Calculated properties

With DFT-HSE06, we obtain for a nanosheet of monoclinic ordered Sn₀.₅Ge₀.₅Se₀.₆₂₅Te₀.₃₇₅ (space group Pm) (2L) (remark: doubtful: the cells may differ in a second way, such as a distortion that only some of them made, so their differences needn't come from the stated change) a computed Eg^dir of 0.636 eV.
Calculations on Mg6NiO8 (space group Fm-3m) with DFT-r2SCAN yield an E_f of -2.60 eV per atom.
With DFT-PBEsol, we obtain for Cs2OsO4 (space group I-42m) a shear modulus (VRH average) of 2.86 GPa, a Young's modulus E in the Hill approximation of 8.07 GPa, a C11 of 25.10 GPa, a C12 of 12.61 GPa, a C13 of 11.01 GPa and a C33 of 17.69 GPa.
Calculations on the tetragonal Fe₈Pt (100) surface (space group I4/mmm) (4.3-Å-thick slab) with DFT-r2SCAN (remark: doubtful: it includes the strain energy of another functional's geometry) yield a surface energy of 2.53 J/m².
Calculations on Cr3Sn (space group Pm-3n) with DFT-HSE06 yield a mean density of states in a window of roughly ±0.4 eV centred on EF of 0.623 states/eV per atom.
With DFT-HSE06, we obtain for orthorhombic Ga₆N₃P₂As (space group C222) an E_f of -0.32 eV per atom.
With DFT-HSE06, we obtain for a platinum substitutional on bismuth (Pt_Bi) (6-fold site) in pilsenite (Bi₄Te₃) (space group R3̄m) (substituted fraction x = 1/16) a computed occupied-unoccupied gap of 0.000 eV.
With N12, we obtain for neutral hydrogen in an interstitial position (Hᵢ) in monoclinic Sc₆Cu₂O (space group P2₁/c) (vs. pure elements, 36 atoms/cell) (remark: doubtful: it includes the strain energy of another functional's geometry) an E_form of -0.47 eV.
With DFT-r2SCAN, we obtain for orthorhombic ordered K₀.₅Rb₁.₅GeI₄ (space group Amm2) a hole conductivity effective mass (directional harmonic mean) of 0.130 m₀.
Calculations on Ga substituting for Si in Zr2MoSi2 (space group P4/mbm) (1 in 12) with DFT-r2SCAN yield a substitution energy of 0.70 eV.
Calculations on the hexagonal Mg₃RhPt₂In₃ (101̄0) surface (space group P6̄2m) (13.3-Å-thick slab) with DFT-HSE06 (remark: doubtful: it includes the strain energy of another functional's geometry) yield a surface energy of 1.13 J/m².
With DFT-HSE06, we obtain for the tetragonal NbAu (110) surface (space group P4/mmm) (12.0-Å-thick slab) (remark: doubtful: it includes the strain energy of another functional's geometry) a surface energy of 1.93 J/m².
With HISS+SOC, we obtain for La2Ir2Al3 (space group C2/m) a computed Eg of 0.00 eV.
Calculations on a neutral Li interstitial in HfSn2S6 (space group P-3m1) (36-atom cell) with r²SCAN+D3(BJ) yield a greatest distance moved by any host atom of 0.204 angstrom.
Calculations on a neutral Ge vacancy (site 1 of 2) in Ge (space group P42/mnm) (48-atom cell) with DFT-HSE06 (remark: doubtful: the k-mesh, or the interpolation on it, may be too coarse) yield a net magnetic moment of the simulation cell (spin only) of 0.000 μ_B and a max. atomic spin moment ms of 0.000 μ_B.
Calculations on a neutral vacancy on the zinc sublattice (V_Zn) in tetragonal Ni₉Zn₂Sb (space group P4/mmm) (vs. pure elements, 48 atoms/cell) with DFT-r2SCAN yield an E_form of 2.44 eV.
Calculations on the (100) surface of Cd2HgTe3 (space group Cmc21) (13.8 Å film) with HSE12s yield a valence band maximum below the vacuum level of 5.66 eV.
With DFT-r2SCAN, we obtain for delta-Al₃Ni₂ (space group P3̄m1) a mean density of states in a window of roughly ±0.4 eV centred on EF of 0.269 states/eV per atom.
Calculations on hexagonal Sc₃RuCoAlGa₃ (space group P6̄) with DFT (LDA) (remark: doubtful: it includes the strain energy of another functional's geometry) yield an alloy formation enthalpy from the P6̄ parent compounds Sc₃RuCoGa₄ and Sc₃RuCoAl₄ of 30.98 meV/atom.
Calculations on Zn substituting for Ag (site 1 of 2) in CaAg6In6 (space group C2/m) (1 in 12) with DFT-r2SCAN yield a cell parameter a of 11.33 angstrom, a cell parameter along the b axis of 9.685 angstrom, a c of 5.753 angstrom, an average distance from the dopant site to its 10 nearest neighbors of 2.910 angstrom and a ΔV/V (per-atom volumes) of -0.487 %.
With PET-MAD-S 1.6 (machine-learned potential), we obtain for NbMo4 (space group Fmmm) a bulk elastic modulus of 166 GPa.
With WC, we obtain for a gold substitutional on silicon (Au_Si) in β-MoSi₂ (space group P6₂22) (substituted fraction x = 1/18) a computed occupied-unoccupied gap of 0.000 eV.
Calculations on the (001) surface of CsNaMgO2 (space group C2/c) (9.7 Å film) with DFT-PBEsol yield an electron affinity of 1.58 eV.
With EAM (force field), we obtain for tetragonal Co₄PtNi₄ (space group I4/mmm) a mean atomic volume of 11.3 Å3/atom.
With DFT-PBEsol, we obtain for the rhombohedral CaLa₂ZrO₆ (112̄0) surface (space group R3̄) (8.9-Å-thick slab) a valence band maximum below the vacuum level of 5.32 eV.
Calculations on orthorhombic InB₃N₃P (space group Amm2) with TM (remark: doubtful) yield a mean density of states in a window of roughly ±0.4 eV centred on EF of 0.193 states/eV per atom.
Calculations on the (001) surface of LaO3 (space group Cmcm) (8.3 Å film) with DFT-PBEsol yield a surface energy of 0.60 J/m².
Calculations on the orthorhombic Ti₃MoPt (001) surface (space group Cmcm) (6.6-Å-thick slab) with DFT-PBEsol yield a work function Φ of 4.47 eV.
With optPBE-vdW, we obtain for a neutral Si vacancy (site 7 of 11) in Sn2GeSi11 (space group Cm) (42-atom cell, from the pure elements) (remark: doubtful: it includes the strain energy of another functional's geometry) an E_form of 2.78 eV.
Calculations on a neutral vacancy on the germanium sublattice (V_Ge) (next to 4 Cu and 4 Ta) in tetragonal TaCuGe₂ (space group P4/nmm) (32-atom simulation cell) with DFT-HSE06 yield a mean density of states in a window of roughly ±0.4 eV centred on EF of 0.212 states/eV per atom.
Calculations on the tetragonal WMo₂O₆ (001) surface (space group P4₂/mnm) (12.1-Å-thick slab) with DFT-PBEsol yield a mean density of states in a window of roughly ±0.2 eV centred on EF of 0.399 states/eV per atom.
With optB88-vdW, we obtain for a neutral Cd vacancy (site 4 of 5) in Cd5ZnTe6 (space group Pm) (24-atom cell, from the pure elements) an E_form of 2.21 eV.